ordered Ta0.5Nb0.5Pt3 in Pmm2, #25 | PET-OMat-S (machine-learned potential) | alloy formation enthalpy from the Pmmn parent compounds TaPt3 and NbPt3 -0.395 meV atom⁻¹